1. Al1 Mn6 V5 (Immm), neutral missing manganese atom (next to 2 Al, 6 Mn and 6 V), 24-atom supercell, referenced to the pure elements: PBEsol formation energy 2.37 eV
2. (101)-oriented Mg5 Pt3 surface (I4/mcm), 7.0 Å thick: HSE06 work function 3.62 eV
3. Hf2 S4 Se2 Sn1 (Cm), 2D form, 2L: r2SCAN+D3(BJ) (remark: doubtful) electron affinity 5.37 eV
4. (11-20)-oriented Al1 Mo2 N4 W1 surface (P3m1), 5.9 Å thick: rev-vdW-DF2 ionization energy 4.23 eV
5. Cu2 O8 Sr5 (I4/mmm), lead atom occupying a strontium lattice site (site 2 of 2), 1/15 substitution: r2SCAN calculated widest gap near the Fermi level 0.455 eV, calculated gap between filled and empty levels 0.455 eV
6. alpha′-Ag₃In (Pm-3m), titanium atom occupying an indium lattice site, 1/8 substitution: vdW-DF3-opt2 density of states within about 0.4 eV of the Fermi level 0.364 states/eV per atom
7. (100)-oriented Al3 Pd1 surface (Pnma), 6.7 Å thick: r2SCAN+D3(BJ) density of states within about 0.2 eV of the Fermi level 0.175 states/eV per atom
8. Pb1 S2 Sn1 (P-1), gallium atom occupying a tin lattice site, 1/8 substitution: r2SCAN (remark: doubtful: the cells may differ in a second way, such as a distortion that only some of them made, so their differences needn't come from the stated change) substitution energy 0.25 eV
9. (110)-oriented monoclinic aluminum niobate surface, 10.7 Å thick: SCAN calculated smallest direct gap 3.957 eV
10. Hf1 Mn3 Ta2, (110)-oriented film, ca. 9 Å thick: EV93 density of states within about 0.2 eV of the Fermi level 0.771 states/eV per atom, spin polarisation near the Fermi level -45.22 %, largest spin moment on one atom 2.132 μB
11. Pt3 Sr1 (R-3m), neutral missing strontium atom (16-fold site), supercell of 36 atoms, under platinum-rich conditions: PBEsol formation energy 0.72 eV
12. Ca1 Ga1 Ru1 Sr1 (Pm): r2SCAN density of states within about 0.4 eV of the Fermi level 0.640 states/eV per atom, energy of mixing from Sr2RuGa and Ca2RuGa in the R3m structure 3.684 meV/atom
13. W6PtAl (Pm-3): LDA density of states within about 0.4 eV of the Fermi level 0.507 states/eV per atom
14. C2 Cr1 Nb2 W1 (P4mm): PBEsol bulk modulus 293 GPa
15. WMoSe2Te2 (Cm), sheet, 3 layers: rVV10 (remark: doubtful) ionization energy 4.89 eV
16. HfZr4Se10 (C2/m), sheet, 1 layer: r2SCAN+D3(BJ) electron affinity 5.10 eV
17. Bi1 Ni1 Se1 (P2₁3): LDA (remark: doubtful: it includes the strain energy of another functional's geometry) formation energy -0.18 eV/atom
18. Se5 Sr1 Y4 (C2/m): PBEsol density of states within about 0.2 eV of the Fermi level 0.422 states/eV per atom
19. Al1 Pd1 Rh1 Zr1 (I-4m2), neutral missing zirconium atom, 32-atom supercell: r2SCAN (remark: doubtful: the average over energy may be far from the value at the Fermi level itself, and can even change the other way) density of states within about 0.4 eV of the Fermi level 0.432 states/eV per atom
20. (001)-oriented Ge1 Pt1 Te1 surface (P2₁3), 15.6 Å thick: r2SCAN ionization energy 4.87 eV
21. ordered AlAs₀.₅Sb₀.₅ (Pmm2), tin atom occupying an antimony lattice site (site 1 of 2), 1/12 substitution: HSE06 calculated widest gap near the Fermi level 0.776 eV, calculated gap between filled and empty levels 0.000 eV
22. (100)-oriented Ga1 Mg1 Pd1 surface (Pnma), 11.6 Å thick: HSE06 calculated band gap 0.00 eV
23. (10-10)-oriented Hf₂AlC MAX phase surface (P6₃/mmc), 11.2 Å thick: PBEsol density of states within about 0.2 eV of the Fermi level 0.524 states/eV per atom
24. Ag1 Ba2 Li1 P2 (P-6m2): SevenNet-0+D3(BJ) (machine-learned potential) lowest optical phonon at the zone centre (negative if imaginary) 58.20 cm⁻¹
25. (001)-oriented Ag2 Ca1 Sn1 surface (Pmmn), 10.6 Å thick: HSE06 (remark: doubtful: it includes the strain energy of another functional's geometry) surface energy 0.62 J/m2
26. Cu3 Nb2 O8 (P-1), tungsten atom occupying a niobium lattice site, 1/4 substitution: SOGGA11 (remark: not the ground state; doubtful: it includes the strain energy of another functional's geometry) substitution energy 1.27 eV
27. Ca3 Co1 O6 Sc1 (R-3c), iridium atom occupying a cobalt lattice site, 1/4 substitution: HSE03 calculated widest gap near the Fermi level 3.289 eV, calculated gap between filled and empty levels 3.289 eV
28. ordered Sn₀.₆Ge₀.₄S₀.₄Se₁.₆ (Cm): LDA (remark: doubtful: it includes the strain energy of another functional's geometry) formation energy -0.25 eV/atom
29. (11-20)-oriented ordered Rb₀.₅K₀.₅ZnP surface (P-3m1), 6.1 Å thick: r2SCAN electron affinity 2.48 eV
30. (110)-oriented Ca1 P1 Pt1 surface (Pmc2₁), 3.8 Å thick: HSE06 electron affinity 1.85 eV
31. ordered AgIn₀.₅Ga₀.₅SeTe (C2), bismuth atom occupying a selenium lattice site, 1/8 substitution: r2SCAN lattice constant a 8.919 Å, lattice constant b 11.99 Å, lattice constant c 6.247 Å, mean distance from the doped site to its 4 nearest neighbours 2.834 Å, change in volume per atom 1.593 %
32. (110)-oriented C1 Si1 V3 surface (Cmcm), 11.5 Å thick: HSE06 (remark: doubtful: it includes the strain energy of another functional's geometry) surface energy 3.14 J/m2